Calculated properties

* Hf2Nb2CN3 in Pm: DFT-PBEsol density of electronic states g(E) within roughly 0.4 eV on either side of the Fermi level 0.302 states/eV per atom
* Ga2Te2S in Cc, no. 9: PET-OMAD-S (machine-learned potential) V/N 28 Å³ per atom